According to HSE06 (relaxed in HSE06), one F atom replacing one O atom in amorphous In-Zn oxide (In:Zn atomic ratio 1:2) (remark: a learned potential made the glass; not checked against measurements) has a standard deviation over sites of the reaction energy of filling the O vacancy (from ½F2, charge +2 when empty and +1 when filled, Fermi level at the conduction band minimum) of 0.66 eV. According to DD-PBE0, Cl_O in low-density a-InGaZnO₄ (4.75 g/cm³) (remark: a learned potential made the glass; not checked against measurements; the sites that gave a value needn't be typical) has a standard deviation over sites of the reaction energy of filling the O vacancy (from ½Cl2, charge 0 when empty and +1 when filled, Fermi level at the conduction band minimum) of 0.35 eV and a standard deviation over sites of the reaction energy of filling the O vacancy (from ½Cl2, charge +2 when empty and +1 when filled, Fermi level at the conduction band minimum) of 0.82 eV. At the HISS level, a-InGaZnO (In:Ga:Zn = 5:1:6) with one O atom replaced by F (remark: a learned potential made the glass; not checked against measurements; the sites that gave a value needn't be typical) shows a standard deviation over sites of the reaction energy of filling the O vacancy (from ½F2, charge +2 when empty and +1 when filled, Fermi level at the conduction band minimum) of 0.47 eV. According to r2SCAN, one Cl atom replacing one O atom in amorphous In-Zn oxide (In:Zn atomic ratio 1:1) (remark: a learned potential made the glass; not checked against measurements; the sites that gave a value needn't be typical) has a standard deviation over sites of the reaction energy of filling the O vacancy (from ½Cl2, charge 0 when empty and +1 when filled, Fermi level at the conduction band minimum) of 0.37 eV and a standard deviation over sites of the reaction energy of filling the O vacancy (from ½Cl2, charge +2 when empty and +1 when filled, Fermi level at the conduction band minimum) of 0.46 eV. At the HISS level, one N atom replacing one O atom in amorphous In-Zn oxide (In:Zn atomic ratio 2:1) (remark: a learned potential made the glass; not checked against measurements, and a related check on crystals missed) shows a standard deviation over sites of the reaction energy of filling the O vacancy (from ½N2, charge +2 when empty and -1 when filled, Fermi level at the conduction band minimum) of 1.01 eV. According to r2SCAN, one Cl atom replacing one O atom in amorphous In-Zn oxide (In:Zn atomic ratio 1:3) (remark: a learned potential made the glass; not checked against measurements) has a standard deviation over sites of the reaction energy of filling the O vacancy (from ½Cl2, charge 0 when empty and +1 when filled, Fermi level at the conduction band minimum) of 0.59 eV and a standard deviation over sites of the reaction energy of filling the O vacancy (from ½Cl2, charge +2 when empty and +1 when filled, Fermi level at the conduction band minimum) of 0.71 eV. At the DD-PBE0 level, chlorine substituting for oxygen in amorphous Ga₂O₃ (remark: a learned potential made the glass; not checked against measurements) shows a standard deviation over sites of the reaction energy of filling the O vacancy (from ½Cl2, charge 0 when empty and +1 when filled, Fermi level at the conduction band minimum) of 0.53 eV and a standard deviation over sites of the reaction energy of filling the O vacancy (from ½Cl2, charge +2 when empty and +1 when filled, Fermi level at the conduction band minimum) of 1.00 eV. According to HSE06, Cl on O's site in amorphous In-Ga-Zn oxide (In:Ga:Zn = 1:1:4) (remark: a learned potential made the glass; not checked against measurements; the sites that gave a value needn't be typical) has a standard deviation over sites of the reaction energy of filling the O vacancy (from ½Cl2, charge 0 when empty and +1 when filled, Fermi level at the conduction band minimum) of 0.12 eV and a standard deviation over sites of the reaction energy of filling the O vacancy (from ½Cl2, charge +2 when empty and +1 when filled, Fermi level at the conduction band minimum) of 0.27 eV. According to r2SCAN, a-InGaZnO (In:Ga:Zn = 2:1:1) with one O atom replaced by Cl (remark: a learned potential made the glass; not checked against measurements) has a standard deviation over sites of the reaction energy of filling the O vacancy (from ½Cl2, charge 0 when empty and +1 when filled, Fermi level at the conduction band minimum) of 0.56 eV and a standard deviation over sites of the reaction energy of filling the O vacancy (from ½Cl2, charge +2 when empty and +1 when filled, Fermi level at the conduction band minimum) of 0.67 eV. According to HSE06 (relaxed in HSE06), one F atom replacing one O atom in amorphous In-Ga oxide (In:Ga atomic ratio 1:2) (remark: a learned potential made the glass; not checked against measurements) has a standard deviation over sites of the reaction energy of filling the O vacancy (from ½F2, charge 0 when empty and +1 when filled, Fermi level at the conduction band minimum) of 0.50 eV and a standard deviation over sites of the reaction energy of filling the O vacancy (from ½F2, charge +2 when empty and +1 when filled, Fermi level at the conduction band minimum) of 0.67 eV. According to DD-PBE0, Cl on O's site in amorphous In-Ga-Zn oxide (In:Ga:Zn = 1:2:1) (remark: a learned potential made the glass; not checked against measurements; the sites that gave a value needn't be typical) has a standard deviation over sites of the reaction energy of filling the O vacancy (from ½Cl2, charge 0 when empty and +1 when filled, Fermi level at the conduction band minimum) of 0.61 eV and a standard deviation over sites of the reaction energy of filling the O vacancy (from ½Cl2, charge +2 when empty and +1 when filled, Fermi level at the conduction band minimum) of 0.52 eV. According to HISS, one N atom replacing one O atom in amorphous In-Ga oxide (In:Ga atomic ratio 2:1) (remark: a learned potential made the glass; not checked against measurements, and a related check on crystals missed; the sites that gave a value needn't be typical) has a standard deviation over sites of the reaction energy of filling the O vacancy (from ½N2, charge 0 when empty and -1 when filled, Fermi level at the conduction band minimum) of 0.73 eV and a standard deviation over sites of the reaction energy of filling the O vacancy (from ½N2, charge +2 when empty and -1 when filled, Fermi level at the conduction band minimum) of 0.71 eV. According to DD-PBE0, a-InGaZnO (In:Ga:Zn = 3:1:2) with one O atom replaced by F (remark: a learned potential made the glass; not checked against measurements; the sites that gave a value needn't be typical) has a standard deviation over sites of the reaction energy of filling the O vacancy (from ½F2, charge 0 when empty and +1 when filled, Fermi level at the conduction band minimum) of 0.52 eV and a standard deviation over sites of the reaction energy of filling the O vacancy (from ½F2, charge +2 when empty and +1 when filled, Fermi level at the conduction band minimum) of 0.53 eV. According to HISS, a-InGaZnO (In:Ga:Zn = 1:1:2) with one O atom replaced by F (remark: a learned potential made the glass; not checked against measurements) has a standard deviation over sites of the reaction energy of filling the O vacancy (from ½F2, charge 0 when empty and +1 when filled, Fermi level at the conduction band minimum) of 0.39 eV and a standard deviation over sites of the reaction energy of filling the O vacancy (from ½F2, charge +2 when empty and +1 when filled, Fermi level at the conduction band minimum) of 0.57 eV. According to HISS, F on O's site in amorphous In-Ga oxide (In:Ga = 1:1) (remark: a learned potential made the glass; not checked against measurements; the sites that gave a value needn't be typical) has a standard deviation over sites of the reaction energy of filling the O vacancy (from ½F2, charge 0 when empty and +1 when filled, Fermi level at the conduction band minimum) of 0.52 eV and a standard deviation over sites of the reaction energy of filling the O vacancy (from ½F2, charge +2 when empty and +1 when filled, Fermi level at the conduction band minimum) of 0.69 eV. At the HISS level, a-InGaZnO (In:Ga:Zn = 3:1:1) with one O atom replaced by F (remark: a learned potential made the glass; not checked against measurements; the sites that gave a value needn't be typical) shows a standard deviation over sites of the reaction energy of filling the O vacancy (from ½F2, charge 0 when empty and +1 when filled, Fermi level at the conduction band minimum) of 0.67 eV and a standard deviation over sites of the reaction energy of filling the O vacancy (from ½F2, charge +2 when empty and +1 when filled, Fermi level at the conduction band minimum) of 0.62 eV. According to HSE06, one N atom replacing one O atom in amorphous In-Zn oxide (In:Zn atomic ratio 1:5) (remark: a learned potential made the glass; not checked against measurements, and a related check on crystals missed; the sites that gave a value needn't be typical) has a standard deviation over sites of the reaction energy of filling the O vacancy (from ½N2, charge 0 when empty and -1 when filled, Fermi level at the conduction band minimum) of 0.39 eV and a standard deviation over sites of the reaction energy of filling the O vacancy (from ½N2, charge +2 when empty and -1 when filled, Fermi level at the conduction band minimum) of 0.72 eV. According to HSE06, N on O's site in amorphous Ga-Zn oxide (Ga:Zn = 1:5) (remark: a learned potential made the glass; not checked against measurements, and a related check on crystals missed) has a standard deviation over sites of the reaction energy of filling the O vacancy (from ½N2, charge 0 when empty and -1 when filled, Fermi level at the conduction band minimum) of 0.47 eV and a standard deviation over sites of the reaction energy of filling the O vacancy (from ½N2, charge +2 when empty and -1 when filled, Fermi level at the conduction band minimum) of 0.85 eV. According to HSE06 (relaxed in HSE06), a-InGaZnO (In:Ga:Zn = 4:2:3) with one O atom replaced by Cl (remark: a learned potential made the glass; not checked against measurements) has a standard deviation over sites of the reaction energy of filling the O vacancy (from ½Cl2, charge 0 when empty and +1 when filled, Fermi level at the conduction band minimum) of 0.20 eV and a standard deviation over sites of the reaction energy of filling the O vacancy (from ½Cl2, charge +2 when empty and +1 when filled, Fermi level at the conduction band minimum) of 0.40 eV. At the r2SCAN level, a-InGaZnO (In:Ga:Zn = 10:1:1) with one O atom replaced by F (remark: a learned potential made the glass; not checked against measurements) shows a standard deviation over sites of the reaction energy of filling the O vacancy (from ½F2, charge +2 when empty and +1 when filled, Fermi level at the conduction band minimum) of 0.40 eV. According to HSE06, a-InGaZnO (In:Ga:Zn = 4:1:1) with one O atom replaced by Cl (remark: a learned potential made the glass; not checked against measurements; the sites that gave a value needn't be typical) has a standard deviation over sites of the reaction energy of filling the O vacancy (from ½Cl2, charge +2 when empty and +1 when filled, Fermi level at the conduction band minimum) of 0.66 eV. According to HSE06, Cl on O's site in amorphous In-Ga-Zn oxide (In:Ga:Zn = 3:2:1) (remark: a learned potential made the glass; not checked against measurements) has a standard deviation over sites of the reaction energy of filling the O vacancy (from ½Cl2, charge 0 when empty and +1 when filled, Fermi level at the conduction band minimum) of 0.69 eV and a standard deviation over sites of the reaction energy of filling the O vacancy (from ½Cl2, charge +2 when empty and +1 when filled, Fermi level at the conduction band minimum) of 0.60 eV. At the HSE06 level, a-InGaZnO (In:Ga:Zn = 1:3:6) with one O atom replaced by Cl (remark: a learned potential made the glass; not checked against measurements) shows a standard deviation over sites of the reaction energy of filling the O vacancy (from ½Cl2, charge 0 when empty and +1 when filled, Fermi level at the conduction band minimum) of 0.76 eV and a standard deviation over sites of the reaction energy of filling the O vacancy (from ½Cl2, charge +2 when empty and +1 when filled, Fermi level at the conduction band minimum) of 0.58 eV. According to HSE06, one Cl atom replacing one O atom in amorphous In-Ga oxide (In:Ga atomic ratio 3:1) (remark: a learned potential made the glass; not checked against measurements) has a standard deviation over sites of the reaction energy of filling the O vacancy (from ½Cl2, charge +2 when empty and +1 when filled, Fermi level at the conduction band minimum) of 0.48 eV.